Crystal  Space group  Case  Method  Remark  Result
wurtzite AlN  -  Ta diffusing interstitially, path: the lowest for long-range travel within one plane, charge +2  hybrid DFT (HSE06)  the supercell may bias an open shell's anisotropy; not checked against measurements  slope of the migration barrier with tensile biaxial strain in the (001) plane -33 meV/%; slope of the migration barrier with tensile strain under uniaxial stress along [100] (minimum over orientations) -80 meV/%; slope of the migration barrier with tensile strain under uniaxial stress along [100] (maximum over orientations) 46 meV/%
β-Si<sub>3</sub>N<sub>4</sub>  -  Zr diffusing interstitially, path: the lowest for long-range travel along one line, charge +2  DFT (r2SCAN)  the supercell may bias an open shell's anisotropy; not checked against measurements  slope of the migration barrier with tensile biaxial strain in the (001) plane -46 meV/%; slope of the migration barrier with tensile strain under uniaxial stress along [100] (minimum over orientations) -69 meV/%; slope of the migration barrier with tensile strain under uniaxial stress along [100] (maximum over orientations) 26 meV/%
beta-Ga2O3  C2/m  Ni migration by the interstitial mechanism, path: the lowest for long-range travel along one line, charge +1  hybrid DFT (HSE06)  a rival form or path lies close; the supercell may bias an open shell's anisotropy; not checked against measurements  slope of the migration barrier with tensile biaxial strain in the (001) plane 1 meV/%; slope of the migration barrier with tensile strain under uniaxial stress along [100] -6 meV/%
ferroelectric orthorhombic HfO<sub>2</sub>  -  vanadium diffusing interstitially, path: the lowest for long-range travel along one line, charge +2  DFT (r2SCAN)  depends on the cell's size; the supercell may bias an open shell's anisotropy; not checked against measurements  slope of the migration barrier with tensile biaxial strain in the (001) plane 62 meV/%; slope of the migration barrier with tensile strain under uniaxial stress along [100] 38 meV/%